First-principles data

DFT (r2SCAN) predicts that RhPd3Pt4 [Immm] has a reflectance at a wavelength of 450 nm of 73 %, a reflectance at a wavelength of 550 nm of 78 %, a reflectance at a wavelength of 633 nm of 81 % and a reflectance at a wavelength of 650 nm of 82 %.